{"formula": "Sc2MgAg2Au2In", "sg": "No. 115", "xc": "r²SCAN", "principal component of the electric field gradient at the gold site [×10²¹ V/m²]": 1.75, "asymmetry parameter of the electric field gradient at Au": 0.54, "magnitude of the Au quadrupole coupling constant [MHz]": 23.1, "highest Au NQR frequency [MHz]": 12.1}
{"formula": "Sc2OsGa", "sg": "No. 123", "xc": "r²SCAN", "principal component of the electric field gradient at the osmium site [×10²¹ V/m²]": 18.3, "asymmetry parameter of the electric field gradient at Os": 0.00}
{"formula": "K4Au2SbAs", "sg": "Amm2", "xc": "r2SCAN+rVV10", "principal component of the electric field gradient at the gold site [×10²¹ V/m²]": -49.4, "asymmetry parameter of the electric field gradient at Au": 0.10, "magnitude of the Au quadrupole coupling constant [MHz]": 653, "highest Au NQR frequency [MHz]": 327}
{"formula": "La5Ir2Ge", "sg": "I4/mcm", "xc": "r²SCAN", "principal component of the electric field gradient at the iridium site [×10²¹ V/m²]": -12.3, "asymmetry parameter of the electric field gradient at Ir": 0.34, "magnitude of the Ir quadrupole coupling constant [MHz]": 243, "highest Ir NQR frequency [MHz]": 124}
{"formula": "Ba3Pt2Ag2Zn4", "sg": "No. 164", "xc": "r²SCAN", "principal component of the electric field gradient at the platinum site [×10²¹ V/m²]": 18.5, "asymmetry parameter of the electric field gradient at Pt": 0.00}
{"formula": "FrIrTeO6", "sg": "No. 74", "xc": "r²SCAN", "principal component of the electric field gradient at the iridium site [×10²¹ V/m²]": -30.9, "asymmetry parameter of the electric field gradient at Ir": 0.43, "magnitude of the Ir quadrupole coupling constant [MHz]": 609, "highest Ir NQR frequency [MHz]": 314}
{"formula": "Sc3Pt2Au3", "sg": "No. 189", "xc": "r²SCAN", "principal component of the electric field gradient at the platinum site [×10²¹ V/m²]": 29.3, "asymmetry parameter of the electric field gradient at Pt": 0.00}
{"formula": "Y3Mg3Pt2Cu", "sg": "P-62m", "xc": "r²SCAN", "principal component of the electric field gradient at the platinum site [×10²¹ V/m²]": 21.5, "asymmetry parameter of the electric field gradient at Pt": 0.00}
{"formula": "NiCu4Au", "sg": "No. 12", "xc": "r²SCAN", "principal component of the electric field gradient at the gold site [×10²¹ V/m²]": -9.84, "asymmetry parameter of the electric field gradient at Au": 0.58}
{"formula": "LaAgAu", "sg": "No. 187", "xc": "r²SCAN", "principal component of the electric field gradient at the gold site [×10²¹ V/m²]": 29.8, "asymmetry parameter of the electric field gradient at Au": 0.00, "magnitude of the Au quadrupole coupling constant [MHz]": 394, "highest Au NQR frequency [MHz]": 197}
{"formula": "LaHfTaIr2", "sg": "No. 119", "xc": "r²SCAN", "principal component of the electric field gradient at the iridium site [×10²¹ V/m²]": -21.7, "asymmetry parameter of the electric field gradient at Ir": 0.37, "magnitude of the Ir quadrupole coupling constant [MHz]": 428, "highest Ir NQR frequency [MHz]": 219}
{"formula": "MnAuInTe3", "sg": "Cmcm", "xc": "r2SCAN+rVV10", "principal component of the electric field gradient at the gold site [×10²¹ V/m²]": -25.9, "asymmetry parameter of the electric field gradient at Au": 0.16}
{"formula": "BaHg(SeO3)2", "sg": "R-3", "xc": "r²SCAN", "principal component of the electric field gradient at the mercury site [×10²¹ V/m²]": -4.35, "asymmetry parameter of the electric field gradient at Hg": 0.00}
{"formula": "ZrRh2Au", "sg": "P4/mmm", "xc": "r²SCAN", "principal component of the electric field gradient at the gold site [×10²¹ V/m²]": -8.25, "asymmetry parameter of the electric field gradient at Au": 0.00, "magnitude of the Au quadrupole coupling constant [MHz]": 109, "highest Au NQR frequency [MHz]": 54.6}
{"formula": "K2Tl2OsO6", "sg": "No. 12", "xc": "r²SCAN", "principal component of the electric field gradient at the osmium site [×10²¹ V/m²]": 19.7, "asymmetry parameter of the electric field gradient at Os": 0.37, "magnitude of the Os quadrupole coupling constant [MHz]": 409, "highest Os NQR frequency [MHz]": 209}
{"formula": "Y4Ru3Au", "sg": "P4/mmm", "xc": "r²SCAN", "principal component of the electric field gradient at the gold site [×10²¹ V/m²]": -18.1, "asymmetry parameter of the electric field gradient at Au": 0.00, "magnitude of the Au quadrupole coupling constant [MHz]": 239, "highest Au NQR frequency [MHz]": 119}
{"formula": "pyrite-type iridium dioxide", "xc": "r²SCAN", "principal component of the electric field gradient at the iridium site [×10²¹ V/m²]": -5.28, "asymmetry parameter of the electric field gradient at Ir": 0.00, "magnitude of the Ir quadrupole coupling constant [MHz]": 104, "highest Ir NQR frequency [MHz]": 52.1}
{"formula": "CsPbHgBr5", "sg": "C2/c", "xc": "r2SCAN+rVV10", "principal component of the electric field gradient at the mercury site [×10²¹ V/m²]": -11.6, "asymmetry parameter of the electric field gradient at Hg": 0.11, "magnitude of the Hg quadrupole coupling constant [MHz]": 108, "highest Hg NQR frequency [MHz]": 54.1}
{"formula": "Y3Mg3PtCuAu", "sg": "No. 174", "xc": "r²SCAN", "principal component of the electric field gradient at the platinum site [×10²¹ V/m²]": 25.7, "asymmetry parameter of the electric field gradient at Pt": 0.00}
{"formula": "HgTi(AsO4)2", "sg": "No. 12", "xc": "r²SCAN", "principal component of the electric field gradient at the mercury site [×10²¹ V/m²]": -53.1, "asymmetry parameter of the electric field gradient at Hg": 0.21, "magnitude of the Hg quadrupole coupling constant [MHz]": 497, "highest Hg NQR frequency [MHz]": 250}
{"formula": "SrPtIn4", "sg": "No. 63", "xc": "r²SCAN", "principal component of the electric field gradient at the platinum site [×10²¹ V/m²]": 4.33, "asymmetry parameter of the electric field gradient at Pt": 0.23}
{"formula": "Zr3PtC", "sg": "No. 74", "xc": "r²SCAN", "principal component of the electric field gradient at the platinum site [×10²¹ V/m²]": -10.7, "asymmetry parameter of the electric field gradient at Pt": 0.18}
{"formula": "SrYAuTe3", "sg": "No. 63", "xc": "r2SCAN+rVV10", "principal component of the electric field gradient at the gold site [×10²¹ V/m²]": 6.38, "asymmetry parameter of the electric field gradient at Au": 0.68, "magnitude of the Au quadrupole coupling constant [MHz]": 84.4, "highest Au NQR frequency [MHz]": 45.3}
{"formula": "CaPdAuSi2", "sg": "No. 119", "xc": "r²SCAN", "principal component of the electric field gradient at the silicon site [×10²¹ V/m²]": -0.56, "asymmetry parameter of the electric field gradient at Si": 0.25}
{"formula": "TlIrCl6", "sg": "No. 166", "xc": "r2SCAN+rVV10", "principal component of the electric field gradient at the iridium site [×10²¹ V/m²]": 15.7, "asymmetry parameter of the electric field gradient at Ir": 0.00, "magnitude of the Ir quadrupole coupling constant [MHz]": 310, "highest Ir NQR frequency [MHz]": 155}
{"formula": "PtSnBi3", "sg": "No. 12", "xc": "r2SCAN+rVV10", "principal component of the electric field gradient at the platinum site [×10²¹ V/m²]": -4.49, "asymmetry parameter of the electric field gradient at Pt": 0.71}
{"formula": "AuBe12", "sg": "No. 139", "xc": "r²SCAN", "principal component of the electric field gradient at the gold site [×10²¹ V/m²]": 6.84, "asymmetry parameter of the electric field gradient at Au": 0.00, "magnitude of the Au quadrupole coupling constant [MHz]": 90.5, "highest Au NQR frequency [MHz]": 45.2}
{"formula": "Ti4PtZn3", "sg": "No. 51", "xc": "r²SCAN", "principal component of the electric field gradient at the platinum site [×10²¹ V/m²]": -13.4, "asymmetry parameter of the electric field gradient at Pt": 0.57}
{"formula": "Li3Hg2Tl", "sg": "P4/mmm", "xc": "r²SCAN", "principal component of the electric field gradient at the mercury site [×10²¹ V/m²]": 0.97, "asymmetry parameter of the electric field gradient at Hg": 0.00, "magnitude of the Hg quadrupole coupling constant [MHz]": 9.11, "highest Hg NQR frequency [MHz]": 4.55}
{"formula": "Pd4Ag3Au", "sg": "I4/mmm", "xc": "r²SCAN", "principal component of the electric field gradient at the gold site [×10²¹ V/m²]": -4.94, "asymmetry parameter of the electric field gradient at Au": 0.00}
{"formula": "HgPd3O6", "sg": "No. 65", "xc": "r²SCAN", "principal component of the electric field gradient at the mercury site [×10²¹ V/m²]": -21.8, "asymmetry parameter of the electric field gradient at Hg": 0.43, "magnitude of the Hg quadrupole coupling constant [MHz]": 204, "highest Hg NQR frequency [MHz]": 105}
{"formula": "SrIrInSn", "sg": "No. 160", "xc": "r²SCAN", "principal component of the electric field gradient at the iridium site [×10²¹ V/m²]": 18.3, "asymmetry parameter of the electric field gradient at Ir": 0.00}